[PET-OMAD-S (machine-learned potential)] Al2InN3 [P3m1], pressure: 3 GPa: lattice thermal conductivity at 300 K, averaged over x, y and z = 79.21 W/m·K, phonon thermal conductivity κph in the plane normal to c at 300 K = 99.19 W/m·K, lattice contribution to the c-axis thermal conductivity at 300 K = 39.24 W/m·K, average lattice thermal conductivity of the isotopically pure crystal at 300 K = 79.66 W/m·K
[PET-OMat-S (machine-learned potential)] Ni4LuY3Sb4 [P-43m]: lattice thermal conductivity at 300 K, averaged over x, y and z = 4.901 W/m·K, average lattice thermal conductivity of the isotopically pure crystal at 300 K = 4.975 W/m·K
[r2SCAN] ordered Ba0.5Sr0.5O [Pbcm], superlattice, 2/2 stacking: lattice thermal conductivity at 300 K, averaged over x, y and z = 3.529 W/m·K, average lattice thermal conductivity of the isotopically pure crystal at 300 K = 3.535 W/m·K
[PET-OMat-S (machine-learned potential)] zinc-blende BeO: lattice thermal conductivity at 300 K, averaged over x, y and z = 326.0 W/m·K, average lattice thermal conductivity of the isotopically pure crystal at 300 K = 333.7 W/m·K [measured: BeO (P63mc): thermal conductivity = 240 W/(m K) (298 K)]
[PET-OMat-S (machine-learned potential)] ordered AlSb0.5As0.5 [P-4m2], superlattice, 4/4 stacking: lattice thermal conductivity at 300 K, averaged over x, y and z = 23.32 W/m·K, phonon thermal conductivity κph in the plane normal to c at 300 K = 27.05 W/m·K, lattice contribution to the c-axis thermal conductivity at 300 K = 15.85 W/m·K, average lattice thermal conductivity of the isotopically pure crystal at 300 K = 23.59 W/m·K
[PET-OMat-S (machine-learned potential)] ordered Ga0.5Al0.5N [Pmn21]: lattice thermal conductivity at 300 K, averaged over x, y and z = 114.3 W/m·K, average lattice thermal conductivity of the isotopically pure crystal at 300 K = 120.8 W/m·K
[PET-MAD-S 1.6 (machine-learned potential)] SC16 GaAs: lattice thermal conductivity at 300 K, averaged over x, y and z = 12.44 W/m·K, average lattice thermal conductivity of the isotopically pure crystal at 300 K = 12.53 W/m·K [measured: GaAs (F-43m): thermal conductivity = 0.46 W/(cm K) (300 K)]
[PET-MAD-S 1.6 (machine-learned potential)] LiO [C2/m]: lattice thermal conductivity at 300 K, averaged over x, y and z = 10.63 W/m·K, average lattice thermal conductivity of the isotopically pure crystal at 300 K = 10.71 W/m·K